Crystal & System & Method & Remark & Oxygen-17 quadrupolar coupling C_Q [MHz] \\
\hline
amorphous InGaZnO4 & O atom (bonded to 2 In and 2 Ga; 3.26 Å from the defect) at interstitial H (charge -1; as a hydroxyl; nearest metals Ga at 2.3 Å, In at 2.8 Å, In at 2.9 Å, In at 3.2 Å and In at 3.3 Å) & LAK on r2SCAN geometries & such values missed their lab check; a learned potential made the glass; it may ionize in a larger cell; metals trap two of the electrons, and in HSE06 such forms are almost never as stable as charge +1 & 2.23 \\